[r2SCAN, of the electrons alone, at long wavelengths] rhombohedral SrS₂O₆ (strontium dithionate) (R3̄m): Δn = 0.103, refractive index = 1.644
[AMSET (on HSE06's bands)] HgGaAlGeAs4 (I-4), wavelength: 940, thickness: 600, diameter: 5, bias: 1.2, gap: HSE06, bands: hse06: electron mobility (μe) in the PD = 4461.6 cm²/Vs, hole mobility in the photodiode = 221.5 cm²/Vs
[HSE06] orthorhombic Be₂SSe (Pmn2₁): calculated minimum direct band gap = 3.48 eV
[HSE06+D3] orthorhombic ClGaSe (Pnnm): magnetization M = 0.00 μB/atom
[an index that was given by hand] hexagonal WC (P-6m2), gap: HSE06, wavelength: 365, period: 100, width: 30, height: 150 (remark: with an index that was given by hand): TM transmittance of the wire-grid polarizer at 365 nm = 58 %, index of refraction of the film at 365 nm = 4.00, imaginary refractive index k of the film at 365 nm = 2.49
[r2SCAN+rVV10, harmonic] MgTe (P63/mmc), element: Te: min ω_opt(Γ) (r2SCAN, < 0 if imaginary) = 47 1/cm, r2SCAN maximum zone-center phonon frequency without the nonanalytic correction = 299 1/cm, softest cell-doubling zone-boundary phonon in r2SCAN (imaginary frequencies given as negative) = 28 1/cm, frequency of the most unstable phonon mode from r2SCAN (negative, or 0 if all modes are stable) = 0 1/cm, highest r2SCAN phonon frequency = 299 1/cm, r2SCAN phonon frequency averaged over all modes = 137 1/cm
[LDA against the same mixture relaxed again] tetragonal Ga₄InN₅ (I4̄), compare: mixture: E(compound) − E(competing-phase mixture) in DFT-LDA = 0.0 meV/atom
[r2SCAN+rVV10] tetragonal CuGaHg₂Te₄ (I4̄): ΔEf = -0.24 eV per atom
[PBEsol] orthorhombic B₂S₂Ti₄V (Cmce): magnetization M = 0.00 μB/atom
[HSE06] orthorhombic AsCd₂GaS₂ (Cmc2₁): calculated minimum direct band gap = 1.58 eV, calculated electronic band gap Eg with SOC included = 1.53 eV
[r2SCAN, with independent particles] CoFe2S3 (Imm2), gap: own, wavelength: 193, period: 100, width: 30, height: 150: index of refraction of the film at 193 nm = 2.12, imaginary refractive index k of the film at 193 nm = 1.10
[r2SCAN+rVV10] (112̄0)-oriented rhombohedral Al₃BiIn₂Sb₄ surface (R3m): surface formation energy = 0.58 J/m^2